Computed values

At the rigid-ion Morse (force field) level, SnGeSi$_4$O$_{12}$ (space group C2) shows a shear modulus (Hill average) of 23.53 GPa, a Young's modulus (Hill average) of 55.97 GPa, a highest zone-centre vibration of the computed cell of 1039 cm⁻¹, an energy of mixing from GeSi2O6 and SnSi2O6 in the C2 structure of 6.655 meV/atom, a Poisson's ratio (Hill average) of 0.189 and a longitudinal speed of sound in a polycrystal of 4.378 km/s.
At the MACE-MPA-0 (machine-learned potential) level, TaNb$_3$As$_2$P$_2$ (space group Pmm2) shows a shear modulus (Hill average) of 106.2 GPa, a Young's modulus (Hill average) of 270.8 GPa and a Poisson's ratio (Hill average) of 0.275.
At the DFT-PBE level, CsRbCaZnBr$_6$ (space group F$\bar{4}$3m) shows a shear modulus (Hill average) of 10.29 GPa, a Young's modulus (Hill average) of 26.94 GPa and a highest zone-centre vibration of the computed cell of 185.7 cm⁻¹.
At the DFT-PBEsol level, GaAl3As2P2 (space group Pm) shows a shear modulus (Hill average) of 43.75 GPa, a Young's modulus (Hill average) of 110.7 GPa, a Poisson's ratio (Hill average) of 0.265, a Vickers hardness (empirical estimate) of 6.606 GPa, a longitudinal speed of sound in a polycrystal of 6.263 km/s and a transverse speed of sound in a polycrystal of 3.543 km/s.
At the DFT-PBEsol level, SnGe$_4$Si (space group P3m1) shows a shear modulus (Hill average) of 40.05 GPa, a Young's modulus (Hill average) of 99.74 GPa, an elastic constant C11 of 121.7 GPa, an elastic constant C12 of 40.75 GPa, an elastic constant C13 of 31.97 GPa and an elastic constant C33 of 134.6 GPa.
At the DFT (LDA) level, YScN$_2$ (space group Pmmn) shows a shear modulus (Hill average) of 145.5 GPa, a Young's modulus (Hill average) of 351.2 GPa, a Poisson's ratio (Hill average) of 0.207, a longitudinal speed of sound in a polycrystal of 8.549 km/s, a transverse speed of sound in a polycrystal of 5.198 km/s and an elastic Debye temperature of 737.2 K.
According to MACE-MPA-0 (machine-learned potential), Y$_3$InO$_6$ (space group Pc) has a shear modulus (Hill average) of 56.86 GPa, a Young's modulus (Hill average) of 150.3 GPa, a highest zone-centre vibration of the computed cell of 552.8 cm⁻¹, an energy of mixing from In2O3 and Y2O3 in the Pbcn structure of 9.452 meV/atom, a Poisson's ratio (Hill average) of 0.322 and a longitudinal speed of sound in a polycrystal of 6.191 km/s.
According to rigid-ion Morse (force field), Zr$_2$SnSiO$_8$ (space group P$\bar{1}$) has a shear modulus (Hill average) of 118.9 GPa, a Young's modulus (Hill average) of 308.1 GPa and a highest zone-centre vibration of the computed cell of 953.0 cm⁻¹.
According to PET-OMAD-S+D3(BJ) (machine-learned potential), Zn5S3SeTe (space group Imm2) has a shear modulus (Hill average) of 29.91 GPa, a Young's modulus (Hill average) of 78.89 GPa, a Poisson's ratio (Hill average) of 0.319, a longitudinal speed of sound in a polycrystal of 4.728 km/s, a transverse speed of sound in a polycrystal of 2.438 km/s and an elastic Debye temperature of 295.6 K.
According to PET-OMat-S+D3(BJ) (machine-learned potential), K$_2$Ag$_2$TiTe$_4$ (space group P4$_2$/mcm) has a shear modulus (Hill average) of 9.73 GPa, a Young's modulus (Hill average) of 25.84 GPa, an elastic constant C11 of 45.29 GPa, an elastic constant C12 of 15.10 GPa, an elastic constant C13 of 16.17 GPa and an elastic constant C33 of 39.05 GPa.
At the SevenNet-l3i5+D3(BJ) (machine-learned potential) level, AgInTe2 (space group I-42d) shows a shear modulus (Hill average) of 9.56 GPa, a Young's modulus (Hill average) of 26.51 GPa, an elastic constant C11 of 46.81 GPa, an elastic constant C12 of 34.74 GPa, an elastic constant C13 of 34.97 GPa and an elastic constant C33 of 47.24 GPa.
According to DFT-PBEsol, CuAu-ordered InGaP$_2$ has a shear modulus (Hill average) of 40.48 GPa, a Young's modulus (Hill average) of 102.9 GPa, an energy of mixing from InP and GaP in the F-43m structure of 24.39 meV/atom, a Poisson's ratio (Hill average) of 0.271, a longitudinal speed of sound in a polycrystal of 5.334 km/s and a transverse speed of sound in a polycrystal of 2.992 km/s.
According to SevenNet-l3i5 (machine-learned potential), Cs$_2$KRbS$_6$ (space group Cm) has a shear modulus (Hill average) of 5.12 GPa, a Young's modulus (Hill average) of 13.27 GPa, a highest zone-centre vibration of the computed cell of 422.5 cm⁻¹, an energy of mixing from CsRbS3 and CsKS3 in the Cmc21 structure of 0.595 meV/atom, a Poisson's ratio (Hill average) of 0.297 and a longitudinal speed of sound in a polycrystal of 2.477 km/s.
According to PET-MAD-S 1.6 (machine-learned potential), Zn$_2$SeTe (space group P3m1) has a shear modulus (Hill average) of 26.11 GPa, a Young's modulus (Hill average) of 67.22 GPa, an elastic constant C11 of 88.49 GPa, an elastic constant C12 of 36.51 GPa, an elastic constant C13 of 29.27 GPa and an elastic constant C33 of 107.0 GPa.
According to MACE-MPA-0 (machine-learned potential), HfSnGe$_4$Si$_2$O$_{16}$ (space group C2/m) has a shear modulus (Hill average) of 126.7 GPa, a Young's modulus (Hill average) of 317.6 GPa, a highest zone-centre vibration of the computed cell of 809.7 cm⁻¹, an energy of mixing from SnGe2SiO8 and HfGe2SiO8 in the P2/m structure of 2.114 meV/atom, a Poisson's ratio (Hill average) of 0.254 and a longitudinal speed of sound in a polycrystal of 7.834 km/s.
According to SevenNet-0 (machine-learned potential), MgScGaO4 (space group R3m) has a shear modulus (Hill average) of 60.53 GPa, a Young's modulus (Hill average) of 159.9 GPa, an elastic constant C11 of 233.2 GPa, an elastic constant C12 of 118.5 GPa, an elastic constant C13 of 105.8 GPa and an elastic constant C33 of 217.1 GPa.
According to PET-MAD-S 1.6+D3(BJ) (machine-learned potential), InGaSe$_2$ (space group P$\bar{3}$m1) has a shear modulus (Hill average) of 17.48 GPa, a Young's modulus (Hill average) of 44.08 GPa, an elastic constant C11 of 80.62 GPa, an elastic constant C12 of 24.09 GPa, an elastic constant C13 of 10.98 GPa and an elastic constant C33 of 41.70 GPa.
At the MACE-MPA-0 (machine-learned potential) level, FeCoB (space group Ima2) shows a shear modulus (Hill average) of 150.3 GPa and a Young's modulus (Hill average) of 372.9 GPa.
According to DFT-PBEsol, Pb$_6$S$_5$Se (space group P$\bar{3}$m1) has a shear modulus (Hill average) of 32.46 GPa, a Young's modulus (Hill average) of 82.23 GPa, an elastic constant C11 of 100.0 GPa, an elastic constant C12 of 30.27 GPa and an elastic constant C13 of 45.83 GPa.
At the MACE-MPA-0 (machine-learned potential) level, MnFeGaBi (space group Pmn2$_1$) shows a shear modulus (Hill average) of 24.08 GPa and a Young's modulus (Hill average) of 63.52 GPa.
At the SevenNet-0 (machine-learned potential) level, FeNiTlS2 (space group I-4m2) (remark: not the ground state) shows a shear modulus (Hill average) of 9.89 GPa, a Young's modulus (Hill average) of 27.23 GPa, an elastic constant C11 of 76.14 GPa, an elastic constant C12 of 27.76 GPa, an elastic constant C13 of 28.55 GPa and an elastic constant C33 of 35.25 GPa.
At the SevenNet-l3i5 (machine-learned potential) level, Zr$_2$PtZn (space group P4mm) shows a shear modulus (Hill average) of 32.19 GPa, a Young's modulus (Hill average) of 89.30 GPa, an elastic constant C11 of 160.1 GPa, an elastic constant C12 of 117.7 GPa, an elastic constant C13 of 121.6 GPa and an elastic constant C33 of 147.4 GPa.
At the MACE-MPA-0+D3(BJ) (machine-learned potential) level, Sn$_4$SeS$_7$ (space group P3m1) shows a shear modulus (Hill average) of 24.84 GPa, a Young's modulus (Hill average) of 61.61 GPa, an elastic constant C11 of 135.2 GPa, an elastic constant C12 of 45.83 GPa, an elastic constant C13 of 11.55 GPa and an elastic constant C33 of 35.30 GPa.
At the DFT-PBEsol level, In$_3$PSb$_2$ (space group Imm2) (remark: doubtful) shows a shear modulus (Hill average) of 23.56 GPa, a Young's modulus (Hill average) of 60.91 GPa, a Poisson's ratio (Hill average) of 0.292, a Vickers hardness (empirical estimate) of 3.558 GPa, a longitudinal speed of sound in a polycrystal of 3.830 km/s and a transverse speed of sound in a polycrystal of 2.074 km/s.